First-principles data

Si (elemental silicon), Zn–C defect pair (Zn_{Si}–C_{i}), total magnetic moment 0 μB for q = 0 and 1 μB for q = -1, metastable configuration at q = -1 by r²SCAN (remark: it has rearranged away from the named sites; the same atoms are lower as another defect; one charge would lose its carrier to a band; this method missed its lab check) → E(0/−) - E_VBM 0.86 eV, E_CBM - E(0/−) -0.09 eV
ZnO (zinc monoxide), substitutional Pt on the Zn site (Pt_{Zn}), total spin moment of 1 μB in the +1 charge state and 0 μB in the 0 charge state by DD-r2SCAN (remark: the spin is unsure) → E(+/0) - E_VBM 2.25 eV, E_CBM - E(+/0) 1.10 eV
HfZrO4 (Pc), N on O's site next to Sc on Hf's site, an ordered alloy, in its lowest form at each charge by DD-r2SCAN (remark: its two charges lie on unlike sites or axes; not checked against measurements) → E(2+/+) - E_VBM 2.15 eV, ∂(ε(+2/+1) − E_VBM)/∂P 6 meV/GPa, pressure dependence of the (+2/+1) level depth below EC, d(EC − ET)/dP 8 meV/GPa
cubic MgZn3Se4 (P-43m), substitutional Sb on the Se site (Sb_{Se}), atomically ordered alloy by HSE06 (remark: the host's gap may be too narrow; not checked against measurements) → E(3+/+) - E_VBM 0.37 eV, E_CBM - E(3+/+) 2.27 eV, E(+/0) - E_VBM 0.60 eV, E_CBM - E(+/0) 2.04 eV, E(0/−) - E_VBM 1.31 eV, E_CBM - E(0/−) 1.33 eV
tetragonal InAlP2 (P-4m2), substitutional F on the P site (F_{P}) by HSE06 (remark: a charge may not be stable) → E(0/2−) - E_VBM 2.16 eV, E_CBM - E(0/2−) 0.11 eV
GaP (gallium monophosphide), substitutional Cu on the Ga site (Cu_{Ga}), total spin moment of 2 μB in the 0 charge state and 1 μB in the -1 charge state by HSE06 → E(0/−) - E_VBM 0.32 eV, E_CBM - E(0/−) 1.94 eV [measured: GaP (F-43m): defect level above the valence band = 0.53 eV (for Cu, acceptor), defect level above the valence band = 0.68 eV (for Cu, acceptor)]
Si2CN4 (Aea2), Pd on C's site by DD-RSH-CAM (remark: less sure for a partly filled d or f shell; the carriers may be the host's own; a charge may not be stable) → E(2+/+) - E_VBM 1.28 eV, E_CBM - E(2+/+) 6.18 eV, E(2−/3−) - E_VBM 4.81 eV, E_CBM - E(2−/3−) 2.65 eV
cubic C (carbon) (Fd-3m), interstitial Zn (Zn_{i}) by G₀W₀@r2SCAN + r2SCAN relaxation energies (remark: a lower state may be missing; an unsure finite-size correction; the host's gap may be too narrow; not converged with the cell's size; not checked against measurements) → E(2+/0) - E_VBM 1.56 eV
AlN (aluminium nitride), B–Zr defect pair (B_{Al}–Zr_{Al}), global-minimum configuration found for each charge state by HSE06 (remark: not checked against measurements) → E(+/0) - E_VBM 4.33 eV, ∂(ε(+1/0) − E_VBM)/∂P 6 meV/GPa, pressure dependence of the (+1/0) level depth below EC, d(EC − ET)/dP 37 meV/GPa
triclinic Ge4Se3S (P-1), substitutional Sn on the S site (Sn_{S}), atomically ordered alloy by G₀W₀@r2SCAN + r2SCAN+rVV10 relaxation energies (remark: a lower state may be missing; a charge may not be stable; not converged with the cell's size; not checked against measurements) → E(0/−) - E_VBM 0.84 eV, E(−/2−) - E_VBM 0.94 eV
pair of neighbouring O_Te substitutional defects in the same plane of a free-standing 2H-MoTe2 monolayer by r2SCAN+rVV10 with spin–orbit coupling (remark: such values missed their lab check) → E(0/−) - E_VBM 1.14 eV, E_CBM - E(0/−) -0.10 eV, vacuum-aligned ε(0/-1) -3.81 eV, E(−/2−) - E_VBM 1.68 eV, E_CBM - E(−/2−) -0.65 eV, vacuum-aligned ε(-1/-2) -3.26 eV
zircon (ZrSiO4), interstitial Mn (Mn_{i}) by DD-RSH-CAM (remark: a lower state may be missing; less sure for a partly filled d or f shell; this method missed its lab check) → E(4+/3+) - E_VBM 1.04 eV, E_CBM - E(4+/3+) 6.96 eV, E(3+/2+) - E_VBM 2.43 eV, E_CBM - E(3+/2+) 5.56 eV, E(2+/+) - E_VBM 5.70 eV, E_CBM - E(2+/+) 2.29 eV
4H-SiC (P63mc), Fe on Si's site, on the hexagonal site of Si, net spin 3 μB at charge +1 and 4 μB at charge 0 by HSE06 (remark: the spin is unsure) → E(+/0) - E_VBM 0.47 eV, E_CBM - E(+/0) 2.67 eV
fluorite cerium(IV) oxide, interstitial Ni (Ni_{i}) by HSE06 (remark: a lower state may be missing; less sure for a partly filled d or f shell; r2SCAN misplaces the host's 4f levels; an unsure finite-size correction; the host's gap may be too narrow; this method missed its lab check) → E(6+/5+) - E_VBM 0.54 eV, E_CBM - E(6+/5+) 3.09 eV
Co_i in amorphous Ge2As3Se5, mean over the most stable site of each cell by r²SCAN (remark: not checked against measurements; a learned potential made the glass; the guest binds to a flaw of the glass in some cells) → E(2+/+) - E_VBM 0.00 eV, E(+/0) - E_VBM 0.66 eV, E(0/−) - E_VBM 0.79 eV
GaN (gallium mononitride), Mn–vacancy defect pair (Mn_{Ga}–V_{N}), total magnetic moment 4 μB for q = +1 and 5 μB for q = 0, metastable configuration at q = +1 by HSE06 → E(+/0) - E_VBM 0.84 eV, E_CBM - E(+/0) 2.38 eV
Al7BN8 (Cm), Ce on Al's site, an ordered alloy, on the 4b site with 4 N neighbours at a mean 1.90 Å by G₀W₀@r2SCAN + r2SCAN relaxation energies (remark: less sure for a partly filled d or f shell; the host's gap may be too narrow; a doubtful quasiparticle; not converged with the cell's size; not checked against measurements) → E(+/0) - E_VBM 3.09 eV
CH-for-Se substitution in a free-standing octahedral (1T) HfSe2 monolayer by r2SCAN+rVV10 (remark: depends on the cell's size; the carrier is lower when delocalised; such values missed their lab check) → E(+/0) - E_VBM -0.49 eV, E_CBM - E(+/0) 1.45 eV, vacuum-aligned ε(+1/0) -6.39 eV
beta-trisilicon tetranitride, Ge–H defect pair (Ge_{Si}–H_{i}), total magnetic moment 1 μB for q = -2 and 0 μB for q = -3, metastable configuration at q = -3 by HSE06 (remark: it has rearranged away from the named sites; one charge is never the lowest (negative U); the pair isn't bound at some charges) → E(2−/3−) - E_VBM 5.75 eV, E_CBM - E(2−/3−) 0.01 eV
zinc-blende GeSi, substitutional Cu on the Ge site (Cu_{Ge}) by HSE06 (remark: may be too deep; less sure for a partly filled d or f shell; this method missed its lab check) → E(0/−) - E_VBM 0.28 eV, E_CBM - E(0/−) 0.81 eV
monoclinic HfO2 (P21/c), Sn on Hf's site next to interstitial H, net spin 1 μB at charge 0 and 0 μB at charge -1, in a metastable form at charge -1 by r²SCAN (remark: one charge is never the lowest (negative U); this method missed its lab check) → E(0/−) - E_VBM 3.34 eV, E_CBM - E(0/−) 1.25 eV
ZnTe (zinc telluride), Cl–H defect pair (Cl_{Te}–H_{i}), global-minimum configuration found for each charge state by HSE06 (remark: the pair may not be bound; not checked against measurements) → E(2+/0) - E_VBM 0.47 eV, ∂(ε(+2/0) − E_VBM)/∂P -103 meV/GPa, pressure dependence of the (+2/0) level depth below EC, d(EC − ET)/dP 212 meV/GPa
rock-salt lead monoselenide (Fm-3m), substitutional Sb on the Se site (Sb_{Se}) by HSE06 (remark: spin-orbit coupling matters here, and is left out; may be too deep; this method missed its lab check) → E(0/−) - E_VBM 0.03 eV, E_CBM - E(0/−) 0.69 eV
triclinic Ge4SeS3 (P-1), interstitial Cr (Cr_{i}), atomically ordered alloy by r2SCAN+rVV10 with HSE06 band edges (remark: a lower state may be missing; less sure for a partly filled d or f shell; a charge may not be stable) → E(3+/2+) - E_VBM 0.28 eV, E_CBM - E(3+/2+) 1.34 eV
MgZn7Se8 (F-43m), interstitial Ta, an ordered alloy by HSE06 (remark: a lower state may be missing; spin-orbit coupling matters here, and is left out; less sure for a partly filled d or f shell; the host's gap may be too narrow; this method missed its lab check) → E(3+/2+) - E_VBM 0.44 eV, E_CBM - E(3+/2+) 2.05 eV, E(2+/+) - E_VBM 2.09 eV, E_CBM - E(2+/+) 0.41 eV
cubic boron monoarsenide (F-43m), substitutional Ni on the B site (Ni_{B}), global-minimum configuration found for each charge state by HSE06 (remark: not checked against measurements) → E(0/−) - E_VBM 0.59 eV, ∂(ε(0/-1) − E_VBM)/∂P 3 meV/GPa, pressure dependence of the (0/-1) level depth below EC, d(EC − ET)/dP -10 meV/GPa
cubic Al4Sb3As (P-43m), substitutional Sn on the Sb site (Sn_{Sb}), atomically ordered alloy by r2SCAN+rVV10 with HSE06 band edges (remark: spin-orbit coupling matters here, and is left out; not converged with the cell's size; this method missed its lab check) → E(0/−) - E_VBM 0.49 eV, E_CBM - E(0/−) 0.93 eV
bixbyite indium sesquioxide (Ia-3), substitutional Re on the In site (Re_{In}), 6-coordinate In site, mean In–O bond length 2.18 Å, spin-only moments 2 μB (charge +2) and 3 μB (charge +1), charge +2 in a higher-lying local minimum by r²SCAN (remark: this method missed its lab check) → E(2+/+) - E_VBM 1.24 eV, E_CBM - E(2+/+) 0.43 eV
3R-molybdenum(IV) sulfide, substitutional vanadium on the Mo site by r2SCAN+rVV10 with HSE06 band edges + a hydrogenic model with r2SCAN's band mass (remark: less sure for a partly filled d or f shell; this method missed its lab check) → E(0/−) - E_VBM 0.08 eV, E_CBM - E(0/−) 1.34 eV
orthorhombic MgZnO2 (Pmc2_1), substitutional Cl on the O site (Cl_{O}), ordered alloy, 2a site coordinated by 2 Mg and 2 Zn at an average distance of 1.98 Å by r2SCAN with HSE06 band edges + a hydrogenic model with r2SCAN's band mass (remark: the host's gap may be too narrow; this method missed its lab check) → E(+/0) - E_VBM 3.78 eV, E_CBM - E(+/0) 0.08 eV
cristobalite-like GeSe2 (I-42d), interstitial Mo by DD-RSH-CAM (remark: a lower state may be missing; less sure for a partly filled d or f shell; this method missed its lab check) → E(3+/2+) - E_VBM 0.74 eV, E_CBM - E(3+/2+) 2.11 eV, E(2+/+) - E_VBM 1.55 eV, E_CBM - E(2+/+) 1.30 eV, E(+/3−) - E_VBM 1.96 eV, E_CBM - E(+/3−) 0.89 eV
magnesium aluminium oxide spinel (Fd-3m), substitutional Pd on the Al site (Pd_{Al}) by DD-RSH-CAM (remark: less sure for a partly filled d or f shell; the host's gap may be too wide) → E(2−/3−) - E_VBM 8.22 eV, E_CBM - E(2−/3−) 1.02 eV